Simulation summary

formula; case; theory; remark; XPS chemical shift of Ta 4f7/2 from the substrate component [eV]; initial-state component of the Ta 4f7/2 binding energy shift with respect to the substrate line [eV]; final-state term of ΔEB(Ta 4f7/2) relative to the substrate peak [eV]
distorted cubic TaN(100) without adsorbates; "surface Ta atom (bonded to 5 N, and to O of the adsorbate; 0.7 Å below the adsorbate-free surface's top heavy atom; one of 2 alike) beside intact adsorbed Mo(CO)6, surface concentration Γ = 0.65 nm⁻²"; r2SCAN ΔSCF on r2SCAN+rVV10 geometries; "its lab check passed, but had no case like this; the thin slab distorts; the surface is metastable, as it has a lower form; the slab is probably too thin, so it may be 0.4 eV off"; 0.08; -0.02; 0.10